Calculated properties

We ran r2SCAN on a S interstitial defect (S_i) in Mo3Si [Pm-3n, no. 223] (S2 partial pressure of 1 bar, provided no compound precipitates) (remark: not checked against measurements) and found that its log10 of the equilibrium concentration of dissolved S in atoms per host atom at 100 °C is -73.3, its log10 of the equilibrium concentration of dissolved S in atoms per host atom at 400 °C is -42.5 and its log10 of the equilibrium concentration of dissolved S in atoms per host atom at 800 °C is -28.2. We ran ωB97M-V/SMD//B3LYP-D4 on the fourth transition state in the aqueous cleavage of the Si-N bond of SiF3-NHCH3 (a cluster model of SiCN) by water (3 further explicit waters, in pure water, associative path; at this point: Si-N breaks) and found that its Wiberg index of the scissile Si–N bond to the leaving group is 0.09, its intrinsic atomic orbital partial charge on the central silicon atom is 2.08 e and its net atomic charge of the leaving N from IAO population analysis is -0.68 e. When N diffusion along the coherent interface of Ir(111) with Ru(0001) (coincidence lattice with 1:1 surface cells, θ = 0°, ε(Ru) = 0.5%, 0.5%) is calculated with PBEsol (remark: the same calculation in r2SCAN missed its lab check; an idealized interface), the energy difference between substitutional N and the most stable state of N there is 1.18 eV and the interstitial nitrogen energy relative to the most stable nitrogen state there is 0.00 eV. We ran r2SCAN on HSE06 geometries on the Ca-Ge pair (Ca_Al–Ge_Al) in corundum (Al2O3) (charge +1, spin 1/2, about C1 symmetry, nucleus: O with 3 Al at 1.86 to 1.94 Å, 1 O at 2.12 Å and 1 Ca at 2.14 Å, 2.12 Å from the atom with the most spin) (remark: in a test radical the isotropic part was over 25% off the all-electron value) and found that its ¹⁷O isotropic hyperfine coupling constant is -84.7 MHz and its A_dip(¹⁷O) (A∥ = A_iso + 2A_dip) is -68.0 MHz. When the (110) surface of rutile SnO2, bare before adsorption, with 6.2 H per square nanometre (1.29 nm^2 surface supercell) is calculated with rev-vdW-DF2//r2SCAN+rVV10 (remark: a rebuilt layer, which a real surface needn't reach; electrons probably enter the slab's conduction band, so it's sensitive to the cell and method; sensitive to the slab's thickness), the modification-induced vacuum level shift, measured against the potential deep inside the slab is -2.15 eV. When oxygen interstitial (O_i) in amorphous Ga-Zn oxide with Ga:Zn = 1:2 (site that relaxes to a peroxide ion in charge state 0, with one O bonded to two Ga at 1.94 and 1.94 Å and the second O to two Zn at 2.05 and 2.06 Å) is calculated with r2SCAN (remark: a learned potential made the glass; not checked against measurements, and a related check on crystals missed; a single hole may be bound too weakly; one site in one model; a lower form exists; includes a lasting rearrangement of the glass; the holes would rather be in the valence band), the effective correlation energy U_eff is 0.57 eV. We ran RPBE-D3//r2SCAN+rVV10 on adsorbed Si2H6 on a bare monoclinic HfO2 (001) surface (coverage 0.95 per nm², reacted: split into Si2H5 (on Hf and O) and H (on Hf), 1 Si-H bond opened) (remark: not checked against measurements; the surface is metastable, as it has a lower form; other products may be lower) and found that its adsorption energy of the reacted state relative to the gas-phase molecule (negative if exothermic) is -1.49 eV. We ran optB88-vdW on rev-vdW-DF2 geometries on an ordered monolayer of the alcohol C8H18O (R-OH → RO* + H*, R = octyl, H* on a surface anion) on adsorbate-free rutile-type GeO2(110) (remark: this kind of calculation missed its lab check; sensitive to the slab's thickness; at one density or more, protons moved, so the layer isn't quite the equation's product) and found that its grafting density giving the lowest per-molecule energy (of 2.8, 3.74 and 4.2) is 2.80 molecules/nm². We ran PBEsol + harmonic transition-state theory on rescaled r2SCAN geometries and vibrations on He hopping between interstitial positions in Al [Fm-3m, no. 225] (in a 1 bar helium atmosphere, treated as a dilute solid solution with no compound phases) (remark: not checked against measurements; rough, as the barrier is comparable to kT) and found that its log10 permeability in atoms/(m·s) at 100 °C is -31.4, its log10 permeability in atoms/(m·s) at 400 °C is -9.9 and its log10 permeability in atoms/(m·s) at 800 °C is 0.1. When the reaction HI* → H* + I* on Rh(111) precovered with 1.9 acac per nm² (1.57 nm² cell, acac: acetylacetonate) is calculated with RPBE//rev-vdW-DF2 (remark: the saddle is mainly another motion than the bond's breaking; the reactant is unbound in this method, so this means little), the activation energy from the adsorbed reactant is 0.07 eV. When a Zn atom (bonded to 4 O at 1.85 to 2.07 Å) in amorphous mixed oxide of indium, gallium and zinc in the atomic proportions 1:4:1 (non-defective cell, melt-quench realization 7) is calculated with LAK on r2SCAN geometries (remark: such values missed their lab check; a learned potential made the glass), the ⁶⁷Zn quadrupole coupling C_Q (eQV_zz/h) is 40.7 MHz. When a Ni-on-Zr substitution (Ni_Zr) in monoclinic ZrO2 [P2_1/c, no. 14] (charge +1, spin 1/2, about C1 symmetry, nucleus: O with 1 Ni at 1.85 Å and 2 Zr at 2.10 to 2.17 Å, 2.56 Å from the atom with the most spin) is calculated with HSE06 (remark: a lower, rearranged state exists), the ¹⁷O isotropic hyperfine coupling constant is -8.31 MHz, the A_dip(¹⁷O) (A∥ = A_iso + 2A_dip) is -7.30 MHz, the CQ(¹⁷O) is -8.00 MHz, the asymmetry parameter η is 0.12, the atomic spin population (Voronoi partitioning) is 0.037 electrons and the PAW-sphere s spin population of the atom is 0.001 electrons. We ran r2SCAN with semicore states on a Zn atom (bonded to 4 O at 1.95 to 2.00 Å) in amorphous In-Zn-O with In:Zn = 1:2 (non-defective cell, melt-quench realization 3) (remark: such values missed their lab check; a learned potential made the glass) and found that its ⁶⁷Zn quadrupole coupling C_Q (eQV_zz/h) is -20.0 MHz. When the B-Mg pair (B_Ga–Mg_Ga) in wurtzite GaN (charge 0, spin 1/2, about C1 symmetry, nucleus: Ga with 4 N at 1.92 to 1.94 Å, 1.93 Å from the atom with the most spin) is calculated with HSE06, the CQ(⁶⁹Ga) is 11.2 MHz, the asymmetry parameter η is 0.57, the atomic spin population (Voronoi partitioning) is -0.004 electrons, the PAW-sphere s spin population of the atom is -0.006 electrons, the p contribution to the site's PAW-sphere spin magnetisation is -0.011 electrons and the d-projected spin magnetization within the atom's PAW sphere is 0.010 electrons. We ran r2SCAN on Be on In's site next to P on In's site in zinc-blende InP [F-43m] (charge +1, Cs symmetry, local vibrational mode: the 7th highest of 14 found about its light atoms, mostly of atoms other than the defect's Be and P, in a phonon gap) (remark: further local modes may be missing; the cell may be too small) and found that its proportion of the vibrational mode's kinetic energy localised on the phosphorus neighbour with the greater share among the 2 at 2.27 Å from the defect's phosphorus is 0.34, its E_kin(atom)/E_kin(mode) for P at 2.27 Å from the defect P (smaller ratio of 2 such atoms) is 0.32 and its fractional contribution to the mode kinetic energy from one P neighbor 2.28 Å from the defect's P is 0.22. When the band of the wag of NH2 bonded to Hf and Si (mixed with the twist of NH2 bonded to Hf and Si; the highest in wavenumber of 3 such; one mode per cell) at the reacting site after the step N-H* + HfCl4 → N-HfCl3* + HCl on NH2/NH-terminated β-Si3N4(0001) (6.0 NH2 nm⁻², 6.0 NH nm⁻²) (supercell cross-section 1.5 nm²) is calculated with rev-vdW-DF2 (remark: not checked against measurements; the product may have lower forms), the IR intensity per cell with the field normal to the surface is 31 km/mol.